Calculated properties

Formula, Space group, System, measured, Theory, Remark, Formation enthalpy [eV atom⁻¹]
Bi2Sb4SeTe8, C2/m, "sheet, 1 layer", -, rVV10, -, -0.09
Bi2GaBa6, P-62m, -, -, GGA-PBEsol, -, -0.63
InZr4SiC2, P-6m2, -, -, PET-OMat-S (machine-learned potential), -, -0.77
ZnAu5Pd6, Immm, -, -, SCAN+rVV10, doubtful: it includes the strain energy of another functional's geometry, -0.19
HgLiKF6, P312, -, -, vdW-DF-cx, -, -1.90
Ni2MgH3, Cmce, -, -, GGA-PBEsol, -, -0.29
SnCuAg2, Pm, -, -, r²SCAN+D3(BJ), doubtful: it includes the strain energy of another functional's geometry, 0.07
Cu3AgZn2Sn2S8, P1, -, -, GGA-PBEsol, -, -0.43
Sn2InSe4, I-42d, -, -, r2SCAN meta-GGA, -, -0.46
AgCu7, P4/mmm, -, -, PET-OMat-S (machine-learned potential), -, 0.04
Cu4Pd4Pt, I4/mmm, -, -, r²SCAN+rVV10, doubtful: it includes the strain energy of another functional's geometry, -0.09
UPS, P4/nmm, -, -, r2SCAN meta-GGA, doubtful: it includes the strain energy of another functional's geometry, -1.40
Cu6PtPdCd3Mg, R3m, -, -, r2SCAN meta-GGA, -, -0.20
Fr2PdBr6, Fm-3m, -, -, HSE06 hybrid DFT, -, -1.14
InZnHf2, P4/mmm, -, -, MS-PBEl, doubtful: it includes the strain energy of another functional's geometry, -0.21
AlWTa2, P4/mmm, -, -, vdW-DF3-opt2, doubtful: it includes the strain energy of another functional's geometry, -0.10
Sr6N2OF3, C2/m, -, -, AM05, -, -2.29
GaZnPdRh, P4mm, -, -, r²SCAN+rVV10, -, -0.65
Pt4WMo, Pmmn, -, -, rSCAN, doubtful: it includes the strain energy of another functional's geometry, -0.36
CaCO3, P-1, -, "CaCO3 (calcite, R-3c): formation enthalpy -1206.9 kJ/mol (298 K)", r²SCAN+rVV10, -, -2.49
Sn2Ga6Cu3Ca3Si, C2, -, -, GGA-PBEsol, -, -0.35
GaIn2TeSe2, P3m1, -, -, OFR2, doubtful: it includes the strain energy of another functional's geometry, -0.51
Sn5NiY3, P-62m, -, -, MACE-MPA-0 (machine-learned potential), -, -0.59
BiSrO3, R3, -, -, r2SCAN meta-GGA, -, -1.99